{"compound": "zinc-blende AlAs", "space_group": "F-43m", "system": "+1% uniaxial strain along [001]", "method": "PBE+D3", "remark": "doubtful", "hole eff. mass (directional harmonic avg.) [m_0]": 0.234, "strain energy per atom [meV per atom]": 0.514, "applied uniaxial stress (σ > 0 for tension) [GPa]": 0.726}
{"compound": "half-Heusler HfNiSi", "method": "PBEsol", "hole eff. mass (directional harmonic avg.) [m_0]": 0.712, "Hill shear modulus [GPa]": 95.00, "polycrystalline Young's modulus (Hill) [GPa]": 239.8, "c11 [GPa]": 295.4, "c12 [GPa]": 104.3}
{"compound": "ordered Mg0.5Hg0.5S", "space_group": "P-4m2", "system": "-3% axial strain in the [001] direction", "method": "revPBE", "hole eff. mass (directional harmonic avg.) [m_0]": 0.397}
{"compound": "rocksalt SrS", "space_group": "Fm-3m", "method": "TASK", "hole eff. mass (directional harmonic avg.) [m_0]": 0.630}
{"compound": "half-Heusler TiPdSn", "space_group": "F-43m", "method": "LDA", "hole eff. mass (directional harmonic avg.) [m_0]": 0.911}
{"compound": "TiCoBi", "space_group": "F-43m", "method": "WC", "hole eff. mass (directional harmonic avg.) [m_0]": 0.664}
{"compound": "AlB2N2P", "space_group": "I-4m2", "system": "-1.2% axial strain in the [100] direction", "method": "r²SCAN", "hole eff. mass (directional harmonic avg.) [m_0]": 0.366}
{"compound": "ordered Ge0.5Si0.5C", "space_group": "P-4m2", "system": "-0.5% axial strain in the [001] direction", "method": "vdW-DF-cx", "hole eff. mass (directional harmonic avg.) [m_0]": 0.408, "strain energy per atom [meV per atom]": 0.245, "applied uniaxial stress (σ > 0 for tension) [GPa]": -1.359}
{"compound": "InAlPAs", "space_group": "Pmm2", "system": "ε_biax = -1% in the (001) plane", "method": "PBEsol", "hole eff. mass (directional harmonic avg.) [m_0]": 0.178, "Hill shear modulus [GPa]": 34.96, "polycrystalline Young's modulus (Hill) [GPa]": 90.45, "strain energy per atom [meV per atom]": 1.545, "average in-plane stress (tensile positive) [GPa]": -1.006}
{"compound": "B2PSb", "space_group": "P-4m2", "system": "external pressure of 4 GPa", "method": "LDA", "hole eff. mass (directional harmonic avg.) [m_0]": 0.245}
{"compound": "B1 LiCl", "system": "ε_biax = +2.4% in the (001) plane", "method": "PBEsol", "remark": "doubtful", "hole eff. mass (directional harmonic avg.) [m_0]": 1.112}
{"compound": "ZrSiC2", "space_group": "P3m1", "system": "uniaxial [11-20] strain of +2.4%, laterally clamped", "method": "PW91", "remark": "doubtful", "hole eff. mass (directional harmonic avg.) [m_0]": 0.335}
{"compound": "zinc-blende GaP", "space_group": "F-43m", "system": "-0.8% biaxial strain in the (001) plane", "expt.": "unstrained GaP (F-43m): hole mass 0.67 m_e (300 K)", "method": "r²SCAN", "hole eff. mass (directional harmonic avg.) [m_0]": 0.229, "strain energy per atom [meV per atom]": 1.237, "average in-plane stress (tensile positive) [GPa]": -1.244}
{"compound": "B3As2Sb", "space_group": "P3m1", "method": "PBEsol", "hole eff. mass (directional harmonic avg.) [m_0]": 0.238, "Hill shear modulus [GPa]": 108.9, "polycrystalline Young's modulus (Hill) [GPa]": 253.2, "c11 [GPa]": 278.5, "c12 [GPa]": 52.06}
{"compound": "TlBiS2", "space_group": "R-3m", "method": "PBE", "hole eff. mass (directional harmonic avg.) [m_0]": 0.216}
{"compound": "InGaAl2N4", "space_group": "I-4", "method": "LDA", "remark": "doubtful", "hole eff. mass (directional harmonic avg.) [m_0]": 0.515}
{"compound": "zincblende GaAs", "space_group": "F-43m", "expt.": "hole mass 0.5 m_e (298 K)", "method": "mBJ+SOC", "hole eff. mass (directional harmonic avg.) [m_0]": 0.165}
{"compound": "CaMg2Sb2", "space_group": "P-3m1", "system": "-1.5% biaxial strain in the (0001) plane", "method": "mBJ", "hole eff. mass (directional harmonic avg.) [m_0]": 0.284}
{"compound": "BN", "space_group": "F-43m", "system": "-2.4% axial strain in the [110] direction", "method": "PBEsol", "hole eff. mass (directional harmonic avg.) [m_0]": 0.533, "strain energy per atom [meV per atom]": 10.64, "applied uniaxial stress (σ > 0 for tension) [GPa]": -23.41}
{"compound": "NaInSe2", "space_group": "R-3m", "method": "optB88-vdW", "hole eff. mass (directional harmonic avg.) [m_0]": 0.645}
{"compound": "GaAl2N3", "space_group": "I4/mmm", "system": "ε_biax = -2.25% in the (100) plane", "method": "LDA", "remark": "doubtful", "hole eff. mass (directional harmonic avg.) [m_0]": 0.687}
{"compound": "zinc-blende ZnS", "space_group": "F-43m", "system": "at 1.5 GPa", "expt.": "ZnS (zincblende, F-43m) at ambient pressure: hole mass 0.59 m_e (300 K)", "method": "PBEsol", "hole eff. mass (directional harmonic avg.) [m_0]": 0.356}
{"compound": "InI", "space_group": "Cmcm", "system": "external pressure of 2 GPa", "method": "PBEsol", "hole eff. mass (directional harmonic avg.) [m_0]": 0.134, "Hill shear modulus [GPa]": 14.54, "polycrystalline Young's modulus (Hill) [GPa]": 37.96, "Poisson's ratio from the Hill-averaged bulk and shear moduli": 0.305, "polycrystalline longitudinal elastic wave velocity v_l [km/s]": 2.880}
{"compound": "beta-SiC", "system": "external pressure of 10 GPa", "expt.": "SiC (3C, F-43m) at ambient pressure: hole mass 0.45 m_e", "method": "SCAN", "hole eff. mass (directional harmonic avg.) [m_0]": 0.488}